DFT results

formula  space group  case  method  remark  result
Y3Rh2Au3  -  (10-10) film, about 12 Å thick (on the ordered crystal's own axes), with Co for the outermost Rh  HSE06 hybrid DFT  -  calculated E_gap 0.00 eV
Ta3Mo2 (110) surface  I4/mmm  4.5 Å film  r²SCAN+SOC  doubtful  density of states N(E) averaged over approximately EF ± 0.2 eV 0.992 states/eV per atom
YbCo2  Fd-3m  -  DFT-LDA  4f moments left out  density of states N(E) averaged over approximately EF ± 0.4 eV 1.408 states/eV per atom; spin polarization around the Fermi energy -48.00 %; maximum spin magnetic moment on a single atom 0.912 μ_B
Si2CGe  Pmc2_1  neutral missing silicon atom (v(Si)) (site 2 of 4), 32-atom cell  HSE12s  -  density of states N(E) averaged over approximately EF ± 0.4 eV 0.123 states/eV per atom
In2Ga4PAs5  Cm  substitutional tin on the indium site (Sn(In)) (next to 2 As and 2 P), 1 in 6  HSE06 hybrid DFT  -  calculated max. energy gap near EF 0.717 eV; calculated E_LUMO − E_HOMO 0.000 eV
rocksalt InAs  -  substitutional hafnium on the indium site (Hf(In)), 1 in 16  DFT (PBEsol)  -  density of states N(E) averaged over approximately EF ± 0.4 eV 0.505 states/eV per atom
InNiSn  F-43m  neutral indium-on-nickel antisite defect (In(Ni)), 24-atom cell  DFT (PBEsol)  -  density of states N(E) averaged over approximately EF ± 0.4 eV 0.355 states/eV per atom
Gd2CuPtAl8Ge4  C2/m  -  HSE06 hybrid DFT  doubtful: it includes the strain energy of another functional's geometry  mixing energy relative to GdPtAl4Ge2 and GdCuAl4Ge2 in the R-3m structure -4.662 meV/atom
Zr2Ru3NiGe3  Amm2  -  DFT (PBEsol)  -  B0 197 GPa
Cd7ZnSe5Te3  P3m1  neutral missing cadmium atom (v(Cd)) (site 5 of 7), 48-atom cell, from the pure elements  HSE06 hybrid DFT  doubtful: it includes the strain energy of another functional's geometry  E_form 3.82 eV
GeSi8C  Cm  substitutional tin on the silicon site (Sn(Si)) (site 5 of 8), 2.08% Sn  HSE06 hybrid DFT  doubtful: the cell isn't fully relaxed  calculated max. energy gap near EF 0.295 eV; calculated E_LUMO − E_HOMO 0.295 eV
SrAgP  P63/mmc  (11-20) surface, 6.5 Å film  DFT-LDA  -  calculated E_gap 0.00 eV
Sc6Ge2N  Fm-3m  -  DFT (PBEsol)  -  formation energy from the elements -0.90 eV atom⁻¹
ScHfAg (001) surface  Pnma  12.0 Å film  DFT-LDA  -  density of states N(E) averaged over approximately EF ± 0.2 eV 1.742 states/eV per atom
Ta2NiAl3  P63/mmc  (10-10) surface, 4.4 Å film  r2SCAN meta-GGA  -  specific surface energy 2.39 J/m^2
Sc4Ir2Au  R-3m  substitutional niobium on the scandium site (Nb(Sc)) (11-fold site), 1 in 16  DFT (PBEsol)  -  density of states N(E) averaged over approximately EF ± 0.4 eV 0.593 states/eV per atom